At the DFT-r2SCAN level, Mg2GeSiN4 in Pc, No. 7 (temperature: 300) shows a lattice thermal conductivity along the c axis at room temperature (BTE, r2SCAN) of 57.25 W/(m·K) and a lattice thermal conductivity enhancement on isotopic purification at room temperature (r2SCAN) of 7.1 %.
According to DFT-r2SCAN, brannerite-type MgV2O6 in C2/m has an E_f of -2.7 eV per atom. Experimentally, it has a formation enthalpy of -2208.3 kJ/mol (298 K).
At the PBEsol, with HSE06's band energies level, zinc-blende GaAs in F-43m shows a hole transport relaxation time τh of 110 fs, a full-matrix-element hole mobility along the axis where it is largest of 470 cm²/(V s), a magnitude of the thermoelectric power α for hole doping of 10¹⁸ cm⁻³ within that model of 380 μV K⁻¹, a m*_DOS,h (HSE06 bands) of 0.61 mₑ, an electron mobility weighted by the density-of-states effective mass to the power 3/2 of 210 cm²/(V s) and a μ(m*_DOS/m0)^(3/2) for holes of 230 cm²/(V s).
At the DFT-r2SCAN level, SrNi4O8 in R-3m, No. 166 shows a rigidity modulus of 51 GPa and a modulus of elasticity in tension of 132 GPa.
According to DFT-r2SCAN, delafossite AgScO2 has an atomic volume of 14 Å3/atom.
At the Boltzmann equation in r²SCAN+rVV10 level, Ag2HgSiTe4 in I-4, No. 82 (temperature: 300) shows a mean phonon Γ/ω at room temperature (r2SCAN BTE) of 8.02 %.
According to DFT-r2SCAN, Ba5Mg4Zn4 in I4/m, No. 87 has a theoretical density of 4.11 g/cc, a formation energy ΔEcp relative to the most competing phases of 30 meV/atom, a cohesive energy of 1.89 eV per atom and a total density of states (TDOS) at EF of 0.77 per eV per atom.
According to DFT-PBEsol, Sc2Ti2O7 in C2/m, No. 12 has a calculated band gap Eg of 3.7 eV.
According to r²SCAN+rVV10, magnesium metaborate(100) surface in C2/c, No. 15 has a valence band maximum below the vacuum level of 7.2 eV.
According to r²SCAN, with independent particles, Hf5MnZn4 in P4/mmm has a film extinction coefficient at 365 nm of 2.95 and a refractive index n of the film at 365 nm of 2.79.
At the DFT-r2SCAN level, Ir5Pt4(411) surface in I4/mmm, No. 139 shows a WF of 5.4 eV.
At the DFT-r2SCAN level, gallium antimonate(11-1) surface in P2_1/c, No. 14 shows a valence band maximum below the vacuum level of 8.1 eV.
According to DFT-r2SCAN, the (111) surface of GdPd in Cmcm has a WF of 3.3 eV.
At the DFT-r2SCAN level, Al5As3Se3(512) surface in Cm, No. 8 (remark: may be polar) shows a γ_surf of 0.7 J m-2.
At the r²SCAN, on the structure from HSEsol level, Ga4SnSb2Te in I-42m shows a r2SCAN electronic dielectric constant ε∞ of 15.27.
At the r²SCAN+U level, β′-lithium nickel phosphate(011) surface shows a γ_surf of 0.9 J m-2.
At the DFT-r2SCAN level, Dy2MgTiO6 in P2_1/c, No. 14 shows a κ_lat along the a axis at room temperature from the phonon Boltzmann equation in r2SCAN of 5.42 W/(m·K), a κL along b at room temperature (r2SCAN, phonon BTE) of 5.04 W/(m·K), a lattice thermal conductivity along the c axis at room temperature (BTE, r2SCAN) of 5.22 W/(m·K), a cutoff MFP giving half of the total lattice thermal conductivity at room temperature by the BTE with the r2SCAN meta-GGA of 68.0 nm, a mean κ_lat at room temperature with no phonon–isotope scattering (r2SCAN phonon BTE) of 5.18 W/(m·K) and a fractional four-phonon contribution to the inverse lifetime of heat-carrying phonons at room temperature from Boltzmann transport theory at the r2SCAN level of 8.4 %.
According to DFT-r2SCAN, SiSeS(100) surface in P2_1/c, No. 14 has a γ_surf of 0.0 J m-2.
At the DFT-HSE06 level, Cd2ZnO3 in Imm2 shows a calculated Eg (direct) of 1.27 eV, a theoretical density of 6.37 g/cc and a formation energy ΔEcp relative to the most competing phases of 40 meV/atom.
According to Boltzmann transport at a constant relaxation time (r²SCAN's bands fitted to HSE06's, with spin-orbit coupling), SrLa2O4 in Fd-3m, No. 227 (temperature: 900, bands: hse06, doping: 21) has a S (p-type, 10²¹ cm⁻³, 900 K, constant τ) of 293 μV K⁻¹, a conductivity effective mass m*c at 900 K for a hole concentration of 10²¹ cm⁻³ of 12.72 mₑ, a complexity factor Nv*K* for p-type doping of 10²¹ carriers/cm³ at 900 K of 0.4, a power factor S²σ at optimal hole doping at 900 K for a relaxation time of 10 fs of 19.0 μW/(cm K²), a best-axis power factor S²σ at optimal hole doping at 900 K for a relaxation time of 10 fs of 19.0 μW/(cm K²) and a p-type power factor anisotropy at 900 K (best-axis peak over worst-axis value at the same doping) of 1.0.
According to DFT-r2SCAN, Na3FeO3 in P2_1/c, No. 14 has a magnetic moment per atom of 0.0 μ_B/atom.
According to r²SCAN0, Ba3Y2O6 in I4/mmm, No. 139 has an E_f of -3.2 eV per atom.
According to DFT-r2SCAN, AgGa3As2Se2 in P-4m2 has a r2SCAN electronic dielectric constant of 9.75.
According to G0W0 from r²SCAN (with r²SCAN's spin-orbit coupling added), monoclinic Sr2ScSbO6 has a calculated minimum direct band gap (G0W0+SOC) of 6.57 eV and a calculated difference between the direct and fundamental band gaps (G0W0+SOC) of 0.00 eV.
According to r²SCAN, from the optical spectrum, K2Ag5In4 in Fmmm, No. 69 has a Drude plasma energy ħω_p of 4.06 eV.
At the r²SCAN, from the Fermi surface level, Mg3Rh4Sb in R-3m, No. 166 shows a mean plasma energy ħω_p of 4.01 eV.
According to Boltzmann equation in PET-OMat, on a structure that the potential relaxed and DFT didn't, sodium gallium hydride in Cmcm, No. 63 (temperature: 300) has an average phonon linewidth-to-frequency ratio at room temperature from the Boltzmann transport equation with a machine-learned interatomic potential of 17.60 %.
According to a photodiode's simulation (drift-diffusion, with HSE06's gap and carriers and r²SCAN+rVV10's spectrum), germanium ditelluride in I-42d, No. 122 has a bandwidth-efficiency product (BEP) of 0.00 GHz and a QE (λ = 980 nm) of 0.00 %.
At the r²SCAN, from the Fermi surface level, ScPt2Si in Cmcm shows a mean plasma energy ħω_p of 3.73 eV.
At the DFT-r2SCAN level, Sr5Rh14B10 in Fmmm shows a theoretical density of 8.26 g/cc, a formation energy ΔEcp relative to the most competing phases of -4 meV/atom, a cohesive energy of 5.68 eV per atom and a total density of states (TDOS) at EF of 0.18 per eV per atom.
At the phonons alone in r²SCAN, at 300 K level, AuCu3-type ScGa3 shows a conduction-electron mean free path at room temperature calculated with r2SCAN plus any correction for spin-orbit interaction of 8.2 nm and a resistivity due to phonon scattering at room temperature, calculated with the r2SCAN functional and any correction for spin-orbit interaction of 12.63 micro-ohm cm.
According to r²SCAN, with independent particles, SrAg3O4 in Pm-3n, No. 223 has a film extinction coefficient at 248 nm of 1.12 and a refractive index n of the film at 248 nm of 2.05.